16-cation-layer free-standing (210) slab of NaCl-type MgO (Fm-3m), 2×1 supercell, 2 HF adsorbed on each surface per 39 Å² cell
functional: r²SCAN+rVV10
remark: not checked against measurements
in-plane surface stress τ in the direction of the 8.37 Å cell vector (positive in tension): 0.84 N/m
tension-positive surface stress at right angles to the cell's 8.37 Å side: -0.12 N/m
absolute in-plane shear surface stress parallel to the 8.37 Å cell edge: 0.00 N/m